crystal & case & theory & remark & result \\
\hline
SiGe (space group F-43m) doped with 8.7×10²⁰ cm⁻³ P occupying 3.7% of the Ge sublattice & ordered alloy phase, periodic dopants in the neutral charge state, undoped r2SCAN lattice vectors, spin-orbit effects omitted & TASK on r2SCAN geometries & the same calculation in HSE06 missed its lab check & optical effective mass of the undoped host in the rigid-band approximation at the same electron concentration 0.362 m₀; unscreened plasma frequency ħω_p (rigid-band model of the undoped host, same electron density) 1.82 eV \\
2H-phase WSe$_{2}$ (P63/mmc) with 4.17% Ta-for-W substitution (dopant concentration 6.7×10²⁰ cm⁻³) & layered bulk crystal, periodic neutral dopants, pristine r2SCAN+rVV10 cell, no SOC & r2SCAN on r2SCAN+rVV10 geometries & the same calculation in HSE06 missed its lab check; the sampled k-points may miss some valleys & Drude effective mass of the pure host with as many valence-band holes on a homogeneous negative background 0.860 m₀; unscreened ħω_p (undoped host, same hole concentration in jellium) 1.04 eV \\
Si3Ge (P-4m2) with Sb on 3.12% of the Ge sites (3.8×10²⁰ cm⁻³) & ordered alloy, periodic array of neutral dopants, at the undoped r2SCAN lattice, no spin-orbit coupling & HSE06 on r2SCAN geometries & this method missed its lab check; the sampled k-points may miss some valleys & optical mass of the pristine host at the same free-electron density with compensating jellium 0.419 m₀; bare plasma frequency ω$_{p}$ of the dopant-free host with equally many electrons in jellium 1.11 eV \\
SiGe (space group F-43m) doped with 7.3×10²⁰ cm⁻³ Ga occupying 3.12% of the Si sublattice & ordered alloy phase, periodic dopants in the neutral charge state, undoped r2SCAN lattice vectors, spin-orbit effects omitted & HSE06 on r2SCAN geometries & this method missed its lab check & hole optical mass from rigid-band filling of the pure host to the same carrier concentration 0.323 m₀; bare plasma energy for the same number of holes in the rigid bands of the undoped host 1.77 eV \\
SiGe (space group F-43m) doped with 8.7×10²⁰ cm⁻³ Bi occupying 3.7% of the Si sublattice & ordered alloy phase, periodic dopants in the neutral charge state, undoped r2SCAN lattice vectors, spin-orbit effects omitted & TASK on r2SCAN geometries & the same calculation in HSE06 missed its lab check & optical effective mass of the undoped host in the rigid-band approximation at the same electron concentration 0.362 m₀; unscreened plasma frequency ħω_p (rigid-band model of the undoped host, same electron density) 1.82 eV \\
2H-phase MoS$_{2}$ (P63/mmc) with 2.08% As-for-S substitution (dopant concentration 7.7×10²⁰ cm⁻³) & layered bulk crystal, periodic neutral dopants, pristine r2SCAN+rVV10 cell, no SOC & TASK on r2SCAN+rVV10 geometries & the same calculation in HSE06 missed its lab check & Drude effective mass of the pure host with as many valence-band holes on a homogeneous negative background 0.824 m₀; unscreened ħω_p (undoped host, same hole concentration in jellium) 1.13 eV \\
3C-SiC:N (F-43m, [N] = 3.0×10²¹ cm⁻³, 6.25% of C sites) & periodic dopants in the neutral charge state, lattice vectors of the r2SCAN-relaxed undoped host, spin-orbit effects omitted & HSE06 on r2SCAN geometries & this method missed its lab check & optical effective mass of the undoped host in the rigid-band approximation at the same electron concentration 0.402 m₀; unscreened plasma frequency ħω_p (rigid-band model of the undoped host, same electron density) 3.22 eV \\
4H-SiC:Al (P63mc, [Al] = 1.0×10²¹ cm⁻³, 2.08% of Si sites) & charge-neutral periodic doping, hexagonal site bonded to 4 carbon atoms, cell fixed to the undoped r2SCAN lattice, dopant site symmetry 3m, no spin-orbit interaction & r2SCAN meta-GGA & the same calculation in HSE06 missed its lab check; another form is close in energy, and other methods may prefer it & hole optical mass from rigid-band filling of the pure host to the same carrier concentration 1.08 m₀; bare plasma energy for the same number of holes in the rigid bands of the undoped host 1.13 eV \\
Si3Ge (P-4m2) with Te on 6.25% of the Ge sites (7.5×10²⁰ cm⁻³) & ordered alloy, periodic array of neutral dopants, at the undoped r2SCAN lattice, no spin-orbit coupling & HSE06 on r2SCAN geometries & this method missed its lab check & optical effective mass of the undoped host in the rigid-band approximation at the same electron concentration 0.446 m₀; unscreened plasma frequency ħω_p (rigid-band model of the undoped host, same electron density) 2.16 eV \\